Crystal & Space group & System & Method & Remark & Result & lab value \\
\hline
In2ZnGeN4 & Pm & - & HISS & - & calculated minimum direct band gap 1.857 eV & - \\
BaO$_{10}$Si$_2$Sr$_5$ & Fmm2, orthorhombic & -3.6% biaxial (001) strain at constant perpendicular cell length & HSE06 hybrid DFT & - & calculated minimum direct band gap 5.453 eV & - \\
CdHgS$_2$ & R3m, rhombohedral & - & r2SCAN meta-GGA & - & calculated minimum direct band gap 0.443 eV & - \\
GeMgPb$_3$Te$_5$ & R3m, rhombohedral & - & HSE06 hybrid DFT & - & calculated minimum direct band gap 1.013 eV; directionally averaged hole effective mass (harmonic mean) 0.144 m_e & - \\
Ga$_2$HgS$_2$Se$_2$ & C2, monoclinic & [100]–[010] shear strain: +4.5% & HSE06 hybrid DFT & - & calculated minimum direct band gap 2.116 eV & - \\
BeCd$_3$S$_2$Se$_2$ & R3m, rhombohedral & under biaxial strain of +1% in the (10$\bar{1}$0) plane & RS-DDH & - & calculated minimum direct band gap 1.883 eV & - \\
AlN$_2$Y & P3m1, trigonal & uniaxial strain ε = +1.5% along [1$\bar{1}$00] & HSE06 hybrid DFT & - & calculated minimum direct band gap 3.495 eV & - \\
O$_4$SiSn & I$\bar{4}$, tetragonal & -3.6% strain along [100], no Poisson relaxation & HSE06 hybrid DFT & - & calculated minimum direct band gap 5.471 eV; strain energy per atom 4.507 meV per atom & - \\
2H-CSi & P6$_3$mc, hexagonal & under biaxial strain of -0.75% in the (11$\bar{2}$0) plane & TASK & - & calculated minimum direct band gap 5.024 eV & unstrained CSi (3C, F-43m): smallest direct gap 5.8 eV (X5v-X1c critical point transition, assigned with band calculation, reflectivity) \\
CoBr3 & C2/m & on the lattice of IrBr3 & HSE06 hybrid DFT & - & calculated minimum direct band gap 2.635 eV & - \\
BrCl$_2$Tl & Cm, monoclinic & external pressure of 3 GPa & HSE06+D3 & - & calculated minimum direct band gap 2.970 eV & - \\
N$_2$SeTh$_2$ & P$\bar{3}$m1, trigonal & +2% strain along [1$\bar{1}$00], no Poisson relaxation & GGA-PBEsol & - & calculated minimum direct band gap 1.469 eV & - \\
Pb$_4$S$_3$Se$_2$Sn & Imm2, orthorhombic & under biaxial strain of -2% in the (100) plane & GW (G0W0@HSE06) & doubtful: the gap is so narrow that the bands may be crossed or inverted & calculated minimum direct band gap 0.329 eV & - \\
perovskite ZnKF$_3$ & - & - & GW (G0W0@r²SCAN) & - & calculated minimum direct band gap 9.636 eV & - \\
Mg$_2$S$_2$Sc$_2$Se$_3$ & P$\bar{3}$m1, trigonal & keeping the Mg$_2$Ga$_2$S$_2$Se$_3$ lattice & r²SCAN+D3(BJ)-ATM & - & calculated minimum direct band gap 1.928 eV & - \\
OSb$_2$Sr$_5$Te & P4/mmm, tetragonal & keeping the Ba$_5$Sb$_2$OTe lattice & HSE06 hybrid DFT & - & calculated minimum direct band gap 1.618 eV & - \\